Computed values

Q: What does r²SCAN+rVV10 give for Ta5TiFe2 (P-4m2) (remark: doubtful: the cells may differ in a second way, such as a distortion that only some of them made, so their differences needn't come from the stated change)?
A: The mixing enthalpy with respect to Pm-3n Ta3Fe and Pm-3n Ti3Fe is -4.641 meV/atom.

Task: estimate the DFT-LDA result for TaTi2Fe (Ama2) (remark: doubtful: it includes the strain energy of another functional's geometry).
Answer: mixing enthalpy with respect to Pm-3n Ta3Fe and Pm-3n Ti3Fe -13.82 meV/atom